Q: What does LAK give for WRe3 [P4/mmm]?
A: The formation enthalpy is 0.11 eV atom⁻¹.

Task: estimate the PBEsol result for Na3SbO3 [I-43m].
Answer: formation enthalpy -1.60 eV atom⁻¹

Task: estimate the PBE+U result for Ba2MnIn2O6 [I4/mmm].
Answer: formation enthalpy -2.23 eV atom⁻¹

Task: estimate the PBE result for Sr2SnZrO6 [Amm2].
Answer: formation enthalpy -2.74 eV atom⁻¹